First-principles data

Formula, System, Functional, Remark, Result
bare Cu(111), "C atom (in C5O5W; bonded to O and W; one of 3 alike) of the adsorbed product of the step W(CO)6 → W(CO)5* + CO*, coverage 1.14 per nm²", r2SCAN on r2SCAN+rVV10 geometries, the product may have lower forms, "Bader charge on C in the ground state 0.81 e; net Bader charge of the core-ionized carbon atom, core-hole charge included 0.17 e; ΔN_Bader of the adsorbate (core-hole state minus ground state, overestimates charge transfer) 0.89"
adsorbate-free Ge(100) with buckled Ge-Ge dimers in a p(2×2) arrangement, "C atom (in C4H10Al; bonded to 2 H, C and Al; one of 2 alike) of reacted AlEt3 (split into C4H10Al (on Ge) and C2H5 (on Ge)), coverage 0.78 per nm²", r2SCAN on r2SCAN+rVV10 geometries, other products may be lower, "Bader charge on C in the ground state -0.65 e; net Bader charge of the core-ionized carbon atom, core-hole charge included -1.35 e; ΔN_Bader of the adsorbate (core-hole state minus ground state, overestimates charge transfer) 0.22"
pristine tungsten (110) substrate, "C atom (bonded to 3 H and C) of intact adsorbed BuNH2, coverage 0.88 per nm²", r2SCAN on r2SCAN+rVV10 geometries, -, Bader charge on C in the ground state 0.03 e
bare Pnma-NiSi(010) (shortest cell edge along b), "C atom (bonded to H and 2 C, and to Si of the surface) of intact adsorbed RuCp2, coverage 0.89 per nm²", r2SCAN on r2SCAN+rVV10 geometries, "the thin slab distorts; the surface is metastable, as it has a lower form; partly dissociated, with a bond stretched by over 18%", "Bader charge on C in the ground state -0.53 e; net Bader charge of the core-ionized carbon atom, core-hole charge included -1.36 e; ΔN_Bader of the adsorbate (core-hole state minus ground state, overestimates charge transfer) 0.67"